ensemble Monte Carlo (on r²SCAN's valleys corrected by HSE06) predicts that c-boron phosphide (bands: hse06, direction: fastest, kelvin: 300, field: 100, length: 50) has a maximum electron drift velocity of 1.39 10⁷ cm/s, an electric field to reach 90% of the maximum electron drift velocity of 42 kV/cm, a (v_peak − v_d(2E_peak))/v_peak for electrons of 4 %, an electron drift velocity under an applied field of 100 kV/cm of 1.39 10⁷ cm/s, an average energy per electron in an electric field of 100 kV/cm of 0.257 eV and an average electron transit velocity for the first 50 nm traveled in a 100 kV/cm field of 1.68 10⁷ cm/s.
r²SCAN predicts that a (001)-oriented surface of As5 Ga5 Si2 (P-421c, No. 114) has a γ_surf of 0.57 J/m².
r²SCAN predicts that As2 Rb1 Rh2 (I4/mmm, No. 139) has a phonon-limited electrical resistivity at 300 K in the lowest-resistivity direction of 16.84 μΩ-cm, a ρ_max/ρ_min over crystal directions of 9.02, a phonon contribution to the resistivity at 77 K (Ziman formula, r2SCAN meta-GGA) of 3.90 μΩ-cm, a phonon-limited temperature coefficient of resistivity α (r2SCAN, 300 K) of 0.360 % per K, an electron transport lifetime τ_tr at 300 K (Drude model, r2SCAN) of 18.4 fs and an unscreened plasma frequency ω_p from the r²SCAN functional of 3.33 eV.
r²SCAN+rVV10 predicts that In3 Li3 Pd1 Pt3 Sn1 Ti4 (R3m, No. 160) has a mean atomic volume of 16.4 Å³ per atom.
r²SCAN, of the electrons alone, at long wavelengths gives PrHf2F11 (Ibam) a refractive index anisotropy (Δn) of 0.031 and a refractive index of 1.509.
r²SCAN gives a (110)-oriented surface of dizirconium carbide (P42/mnm, No. 136) an E_vac − E_F of 3.30 eV.
r²SCAN predicts that La1 Mo5 Re1 S6 Se2 (P1, No. 1) has a calculated minimum direct band gap of 1.24 eV.
r²SCAN gives Fe1 Mn1 Mo6 V2 (R3m, No. 160) a shear modulus of elasticity of 100 GPa and a Young's modulus of 257 GPa.
r²SCAN gives a (22-1)-oriented surface of sodium bismuth sulfide (C2/c, No. 15) a γ_surf of 0.30 J/m².
HSE gives aluminum phosphide (P42/mnm, No. 136) a calculated minimum direct band gap of 2.58 eV. As measured, AlP (zincblende, F-43m) has a smallest direct gap of 3.63 eV (at zone centre, extrapolated to 0 K).
r²SCAN gives AgScV2Te4 (R3m) a net magnetization of 0.00 Bohr magnetons per atom.
HSE gives Be2 Ge3 O8 (Pmn21, No. 31) a calculated minimum direct band gap of 4.28 eV.
r²SCAN predicts that the (110) surface of Sr2Pt (I4/mcm) has a γ_surf of 0.50 J/m².
strained cells' stresses (r²SCAN+rVV10) predicts that ordered Hg0.25Cd0.75Se2 (R-3, No. 148) (temperature: 600, bands: hse06, carriers: electrons, doping: 19) has a longitudinal modulus used as AMSET input of 84 GPa.
r²SCAN predicts that TiIr2Be (Fm-3m) has a net magnetization of 0.00 Bohr magnetons per atom.
r²SCAN predicts that Ge1 Mg2 S4 (Cmcm, No. 63) has a ρ_calc of 2.45 g/cm³, an E_hull (compound itself excluded from the hull) of 99 meV atom⁻¹ and a cohesive energy of 3.80 eV per atom.
r²SCAN predicts that a (001)-oriented surface of Co1 Hf2 Rh1 Sb2 (I-42d, No. 122) (no spin) (remark: may be polar) has a γ_surf of 1.95 J/m².
r²SCAN predicts that B4 Dy12 Pb3 Sn1 (Im-3m, No. 229) has a ρ_calc of 9.00 g/cm³, an E_hull (compound itself excluded from the hull) of 40 meV atom⁻¹ and a Fermi-level density of states of 0.25 per eV per atom.
r²SCAN+rVV10 gives Li3 Se4 (P-1, No. 2) a shear modulus of elasticity of 11 GPa and a Young's modulus of 29 GPa.
r²SCAN+U predicts that CuMoO4 (P-1) has a calculated minimum direct band gap of 2.28 eV.
GGA-PBEsol predicts that TiTa7 (R-3m) has an incompressibility of 193 GPa.
strained cells' stresses (r²SCAN+rVV10) gives Sn3GeSe4 (Pm) (temperature: 900, bands: hse06, carriers: electrons, doping: 19) a longitudinal modulus used as AMSET input of 57 GPa.
r²SCAN gives Ca8Pd7Ag (Pm-3m) (spin-orbit: if heavy) a r2SCAN electron-phonon resistivity at 300 K in the lowest-resistivity direction, including any SOC correction of 10.89 μΩ-cm, a maximum-to-minimum directional resistivity ratio from r2SCAN with any spin-orbit coupling correction of 1.00, a phonon contribution to the resistivity at 77 K from Ziman's formula with the r2SCAN functional and any spin-orbit coupling (SOC) correction of 2.31 μΩ-cm, a r2SCAN phonon-limited temperature coefficient of resistivity α at 300 K with any correction for spin-orbit coupling of 0.345 % per K, a r2SCAN Drude scattering time τ of electrons at 300 K, including any SOC correction of 24.8 fs and an unscreened plasma frequency (r2SCAN, spin-orbit corrected where applicable) of 4.26 eV.
r²SCAN+rVV10 gives the (100) surface of TiNb2 (P21/m) a γ_surf of 2.50 J/m².